Simulation summary

| compound | space group | case | functional | remark | result |
|---|---|---|---|---|---|
| thermal ALD of CuAl2 on Al-terminated θ-CuAl2(001) from Cu(hfac)(cod), then Al(CH3)3 | - | doses: 10 Pa for 2 s then 100 Pa for 10 s, with 5 s purges, cod: 1,5-cyclooctadiene, hfac: hexafluoroacetylacetonate | a mean-field microkinetic model on r2SCAN+rVV10//rev-vdW-DF2 (worse than guessing on published processes) | this model missed its lab check; the precursor already loosens a ligand as it lands; the model has no sink for the precursor's carbon, so any that stays limits growth; saturation is unsure, as dense layers rebuild the surface; the cycles deposit an excess of the co-reactant's metal, with solid C favoured; the co-reactant alone keeps depositing its own metal; not yet steady | net Al gain per ALD cycle at a substrate temperature of 400 °C 62 atoms/nm²; net Cu gain per ALD cycle at a substrate temperature of 400 °C 0.00 atoms/nm² |
| OZn | - | Pb_Zn, neutral, 1e20 defects/cm³ | PBEsol (partly with r2SCAN force constants) + T-matrix and Boltzmann transport | the same calculation in r2SCAN missed its lab check | lattice thermal conductivity perpendicular to the c axis at 300 K 23.1 W m-1 K-1; lattice thermal conductivity along the c axis at 300 K 27.2 W m-1 K-1 |
| Ti | P63/mmc | freestanding 3.01-nm-thick (0001)-oriented thin film, 13 atomic layers, 300 K, current along [1-100] | PBEsol on rescaled r2SCAN geometries | not checked against measurements; functionals differ widely on its moments | width-normalized ballistic conductance 27.9 G₀/nm; ballistic Landauer conductance per cross-sectional area G/A 0.727 ×10¹⁵ S/m²; area-normalized ballistic conductance relative to bulk 1.15; ratio of electrical conductivity to that of the bulk for a common constant relaxation time 0.975; relative contribution of the majority spin channel to the total ballistic conductance 50 % |
| aminated monoclinic HfO2(001), with 3.8 bridging NH2 and 3.8 bridging OH per nm² | - | O atom (in OH; bonded to H, and to 2 Hf of the surface) of reacted H2O (split into OH (on Hf) and H (on N)), coverage 0.95 per nm² | PBEsol ΔSCF on r2SCAN+rVV10 geometries | not checked against measurements; the surface is metastable, as it has a lower form; other products may be lower | O 1s binding energy shift relative to O bonded to 2 H in gas-phase H2O -3.99 eV |
| wurtzite GaN co-doped with Be (8.33% of cation sites) and Sn (8.33% of cation sites) | - | stress-free, one quasi-random Ga40Be4Sn4N48 cell, lowest unconstrained path found for polarization reversal in 48 formula units | HSE06 on r2SCAN+rVV10 geometries | - | calculated band gap E_g (at the transition state) 2.65 eV |
| Nb2N | P-31m | Ir migration by the vacancy mechanism, on Nb's site, paired with a vacancy of Nb | r2SCAN | this method missed its lab check | activation energy for diffusion with a frozen-in vacancy concentration 2.39 eV |
| polar Pca2₁ phase of ZrO2 with 3.12 cat.% Mg and 3.12 cat.% W | - | stress-free, one quasi-random Zr30MgWO64 cell, uniform polarization reversal with the polar and spacer layers swapping roles | r2SCAN+rVV10 | not checked against measurements; the band's highest image may be no saddle; another path to the same state is lower | ΔE_sw (switching barrier) 85.6 meV per formula unit |
| germanium-doped Hf0.75Zr0.25O2, antipolar orthorhombic phase (Pbca), dopant concentration 6.25% of cation sites | - | stress-free, one quasi-random Hf23Zr7Ge2O64 cell | r2SCAN | not checked against measurements | minimum pseudocubic lattice parameter 5.009 angstrom; intermediate-length cell edge in the pseudocubic setting 5.056 angstrom; max(a_pc, b_pc, c_pc) 5.207 angstrom |
| hexagonal BN | - | V_N–C_N pair, at the measured lattice, charge +1, spin 1/2, about Cs symmetry, nucleus: B with 2 N at 1.43 to 1.44 Å and 1 C at 1.54 Å, 1.54 Å from the atom with the most spin | r2SCAN on HSE06 geometries | - | boron-11 quadrupole coupling constant (QCC) 4.05 MHz; atomic spin population (Voronoi partitioning) 0.019 electrons |
| Ru at the coincidence interface of Cu(111) with Ta-terminated rock-salt TaN(111) | - | one solute atom per 0.72 nm², matched at 13:9 surface cells, rotated by 13.9°, TaN strained by -2.3% and -2.3% | RPBE | the same calculation in r2SCAN missed its lab check; an idealized interface, with no sites tried inside the TaN; the partner has distorted; the conductor would break within itself first | effect of solute on work of separation, per solute atom, Rice-Wang (positive = cohesion-enhancing, negative = embrittling), Cu-side fracture surface carrying the solute 0.88 eV |
| m-O2Zr | - | As_O, on the O site with 4 Zr neighbours at a mean 2.21 Å, net spin 1 μB at charge +4 and 0 μB at charge +3 | HSE06 | it has rearranged away from the named sites; one charge is never the lowest (negative U); such barriers missed their lab check, and real ones can be far lower | ΔE_b for electron capture, q = +4 (classical, from potential energy curves along the configuration coordinate) 2.28 eV; Marcus barrier for conduction-band electron capture by the +4 charge state 2.22 eV |
| diffusion of Al along the fcc Rh Σ5 (210)[001] symmetric tilt GB | - | - | PBEsol | the same calculation in r2SCAN missed its lab check | E_m(Al_Rh–V_Rh) along [001] 1.37 eV; E_m(Al_Rh–V_Rh) along [1-20] 1.73 eV; Al interstitial(cy) migration barrier along [001] 1.32 eV; Al interstitial(cy) migration barrier along [1-20] 1.88 eV |
| an extra Ti atom in amorphous W39Si23N38 | - | relaxed from the largest voids, mean over sites | RPBE on r2SCAN geometries | not checked against measurements; a learned potential made the glass; an estimate, as the glass settled further at some sites; the glass settled further at some sites | solution energy with respect to elemental bulk Ti -1.41 eV |
| NiSi | Pnma | isolated [010] nanowire with a diameter of 2.04 nm, made, 92 atoms per repeat, as Ni46Si46, 300 K, current along the wire | RPBE on rescaled r2SCAN geometries | not checked against measurements | G_ball (ΔE_F = -0.2 eV) 19.7 G₀; G_ball (ΔE_F = -0.1 eV) 19.3 G₀; G_ball (ΔE_F = +0.1 eV) 18.3 G₀; G_ball (ΔE_F = +0.2 eV) 18.4 G₀ |
| TaN(001)/amorphous SiO2/TaN(001) with an excess of 4.0 O atoms nm⁻² | - | Ta atom (bonded to 6 N at 1.78 to 2.54 Å; bonded to the added N; in the electrode's outer plane) at interstitial N (2.0 Å into the amorphous SiO2 from the electrode's outer plane) in a stack | r2SCAN ΔSCF | atoms' shifts narrowly missed their lab check; one small model of the interface; atoms move off their sites | Ta 4f core-level shift relative to the free TaF5 molecule (solid BE from E_F, molecular BE from E_vac) -11.62 eV; Ta 4f BE shift vs. the mean BE inside the defect-free electrode 0.20 eV |
| bare MgO(100) surface | - | reaction Mg(OiPr)2* + 2 H* (on O) → Mg vacancy holding 2 H + Mg(OiPr)2(g) at a top Mg atom (originally bonded to 5 O), 1.41 nm² cell | HSE06-D3(BJ)//r2SCAN+rVV10 | not checked against measurements; a state may be metastable | E_des(etch product) 4.65 eV |
| Sn at an Ta site in a-Ta4N | - | mean over sites | PBEsol on r2SCAN geometries | not checked against measurements; a learned potential made the glass; other atoms move most in some hops; some hops don't start from their lowest state; only 2 sites gave a value; sites were chosen for an easy hop of the host's atom | barrier to jump into a neighbouring Ta vacancy 1.03 eV |
| H-saturated diamond(111) with every topmost C atom capped by one H | - | etch step (*C)3CH + NF2(g) → (*C)3C• + NHF2(g) (NF2• taking H), 0.88 nm² cell | HSE06-D3(BJ)//r2SCAN+rVV10 with a CCSD(T) cluster correction | this method missed its lab check on barriers; a state is metallic, and so sensitive to the k-mesh; its electronic state is in doubt; semilocal DFT tends to lower or remove radicals' barriers | ΔE‡ relative to the adsorbed reactants 1.19 eV; largest forward energy span between any two states of the reaction profile, including desorption 1.27 eV |
| unbroken Si-O bond near the SiO2-on-Si(001) interface | - | 0.7 Å into the amorphous SiO2 from interface 1, total charge 0, reaction: among the atoms of Si-O + HCl, a step that breaks Cl-H and forms Si-Cl and O-H | HSE06 + transition-state theory with a kT/h prefactor | one path at one site in one model; a more direct path may be much lower; not checked against measurements | log10 of the ZPE-corrected forward rate constant in s⁻¹ at 125 °C -9.0; log10 of the ZPE-corrected forward rate constant in s⁻¹ at 400 °C 0.2; decadic logarithm of the ZPVE-corrected rate constant of the reverse reaction in s⁻¹ at 125 °C 10.8; decadic logarithm of the ZPVE-corrected rate constant of the reverse reaction in s⁻¹ at 400 °C 11.9 |
| clean (0001) surface of ruthenium | - | band of the scissor of CH2 bonded to C and Ru (mixed with the antisymmetric deformation of CH3 bonded to Pt; C-C stretch of CH2 bonded to C and Ru; one mode per cell) at the reacting site after the step Pt(MeCp)Me3 → C9H15Pt* + H* (Pt(MeCp)Me3 dissociates at a C-H bond of the ring's methyl), 1.0 nm² cell | PBEsol | such values missed their lab check in r2SCAN+rVV10; the product may have lower forms | ω_harm 1405 cm-1 |
| monoclinic Ga2O3 | - | V_O–Zr_Ga pair, on the Ga site with 6 O neighbours at a mean 2.00 Å and the O site with 3 Ga neighbours at a mean 1.87 Å, net spin 1 μB at charge +2 and 0 μB at charge +1, in a metastable form at charge +2 | r2SCAN | one charge is never the lowest (negative U); the pair isn't bound at some charges; such barriers missed their lab check, and real ones can be far lower | ΔE_b for electron capture, q = +2 (classical, from potential energy curves along the configuration coordinate) 0.20 eV |
| In-Ga-Zn oxide (amorphous, 1:2:1 metal atomic ratio) | - | Ga atom (bonded to 5 O at 1.88 to 2.04 Å), defect-free, quenched sample 7 | r2SCAN | such values missed their lab check; a learned potential made the glass; the sign means little, as η is near 1 | quadrupole interaction constant C_Q of the ⁷¹Ga nucleus 8.4 MHz; quadrupolar asymmetry parameter η_Q 0.90 |
| ZrSiO4 | I41/amd | N on O's site next to P on Si's site, charge -2, atom: Zr with 7 O at 2.05 to 2.44 Å and 1 N at 2.16 Å, 2.2 Å from the defect | r2SCAN ΔSCF | such values missed their lab check, which had only other elements | Zr 3d core-level binding energy shift from the defect-free crystal -1.45 eV; Zr 3d initial-state CLS vs. defect-free bulk -1.34 eV; core-hole screening component of the zirconium 3d XPS chemical shift vs. the defect-free crystal -0.11 eV |
| Al–P oxidation by H2O2(aq) in AlP modeled as the Al(OH)2(H2O)-PH2 cluster | - | 3 further explicit waters, etchant at 1 mol/L, multistep oxidation | ωB97M-V/C-PCM//B3LYP-D4 | this method missed its lab check; probably too high, as this functional overestimates saddles with a long O-O bond; includes the metal's uptake of water; the metal may hold too few waters | Gibbs energy of the fourth transition state relative to the separated reactants (P-O forms, Al-P breaks, O-O breaks and H transfer, 25 °C) 15.3 kJ/mol |
| Si | - | Zn_Si–Zn_Si pair, in its lowest form at each charge | HSE06 | - | relaxation volume for q = -2, E_F at the VBM 7.4 Å^3; relaxation volume (charge state -2, electron reservoir at the CBM) 13.1 Å^3; strain derivative of the defect formation energy, dE_f/dε, for biaxial tension in the (001) plane, q = -2, E_F at the VBM -57 meV/%; minimum ∂E_form/∂ε over orientations, uniaxial tension along [110] with lateral relaxation, charge state -2, Fermi level at E_v -75 meV/%; maximum strain derivative of the defect formation energy over orientations, uniaxial tension along [110], charge state -2, Fermi level at the VBM 21 meV/% |
| amorphous In-Ga-Zn oxide (In:Ga:Zn = 1:4:1) | - | O atom (neighbours Ga at 1.83 Å (which has 4 O), Ga at 1.87 Å (5 O), Ga at 1.97 Å (6 O)), defect-free, quenched sample 2, 1 eV broadening, energy scale calibrated to ZnO's measured peak | r2SCAN with a full core hole | such values missed their lab check; a learned potential made the glass | E_onset (O K-edge, σ = 0.25 Mb) 532.88 eV; intensity-weighted mean energy of the O K-edge absorption (528–548 eV) 539.08 eV; O K-edge XAS peak position (1st of 4 peaks) 534.4 eV; O K-edge XAS peak position (peak 2 of 4) 537.7 eV; energy position of peak 3 of 4 in the O K-edge absorption spectrum 540.3 eV; energy position of peak 4 of 4 in the O K-edge X-ray absorption near-edge structure 544.4 eV |
| tetragonal O3SrTi | I4/mcm | H_i–Mg_Ti pair, charge -1 | r2SCAN | - | Bader partial charge q on one oxygen atom lying 1.3 Å from the defect center -1.40 e; Bader partial charge q on one oxygen atom lying 1.7 Å from the defect center -1.34 e; q_Bader(O) averaged over 2 atoms 2.2 Å from the defect center -1.33 e; Bader partial charge q on one oxygen atom lying 2.6 Å from the defect center -1.34 e; Bader partial charge q on one oxygen atom lying 2.8 Å from the defect center -1.34 e; q_Bader(Sr) averaged over 2 atoms 2.9 Å from the defect center 1.61 e |
| the reaction CH2CCHC(CH)O* → CH2CCHCO* + CH* on Al/Ru-terminated RuAl(110) | - | - | RPBE//rev-vdW-DF2 | - | E_TS − E_IS, with the adsorbed reactant as initial state 0.50 eV |
| non-crystalline In-Zn oxide of metal composition In:Zn = 1:1 | - | O atom (bonded to 1 In and 2 Zn; 3.41 Å from the defect) at an O vacancy with one H 2.0 Å away (charge -1; as H on metal; the missing O was bonded to 1 In and 3 Zn; the metals nearest to the vacant site are In at 1.6 Å, Zn at 1.9 Å, Zn at 2.1 Å, Zn at 2.6 Å and Zn at 3.3 Å) | LAK on r2SCAN geometries | such values missed their lab check; a learned potential made the glass; it may ionize in a larger cell; metals trap two of the electrons, and in HSE06 such forms are almost never as stable as charge +1 | ¹⁷O NMR quadrupolar coupling parameter C_Q 2.27 MHz |
| GaN | - | V_N–Zn_Ga pair, net spin 1 μB at charge +1 and 0 μB at charge 0 | HSE06 | one charge is never the lowest (negative U); such values missed their lab check | emission linewidth at 0 K for electron capture by the +1 charge state 0.41 eV |
| a free-standing (101) film of 6 cation layers cut from tetragonal (P42/nmc) Hf0.5Zr0.5O2 | - | indexed on a 3.6 × 3.6 × 5.2 Å cell, Hf and Zr in alternate planes, 1×2 cell, bare, doped with 2 La for Hf and 1 O vacancy per 90 Å² cell, dopants in the second cation layer at the face with the lower vacuum level before doping | r2SCAN+rVV10 | not checked against measurements | energy of solution of lanthanum from hexagonal La2O3, forming monoclinic HfO2 -0.424 eV per La; vacuum-level shift on doping at the face where the level was initially higher minus that at the face where it was initially lower 0.85 eV |
| hexagonal La2O3 | P-3m1 | Hf on La's site next to Sr on La's site, charge +1, spin 1/2, about C1 symmetry, nucleus: La with 7 O at 2.34 to 2.80 Å, 2.8 Å from the atom with the most spin | PBEsol on HSE06 geometries | a lower, rearranged state exists; the isotropic part lacks core polarization | ¹³⁹La Fermi contact hyperfine coupling -17.6 MHz; lanthanum-139 axial hyperfine parameter b (with A∥ = a + 2b) -1.16 MHz |